Simulation summary

At the RPBE ΔSCF on r²SCAN+rVV10 geometries level, a surface W atom (bonded to H and 10 W; level with the adsorbate-free surface's top heavy atom) beside intact adsorbed ZnEt2 on bare W(110) (coverage 0.88 per nm²) (remark: its lab check passed, but had no case like this; at best metastable, as a reacted form is lower) shows a W 4f7/2 core-level binding energy (CLBE, Fermi-level reference, aligned to one measured peak) of 31.19 eV and a W 4f7/2 core-level shift with respect to the substrate line of -0.20 eV.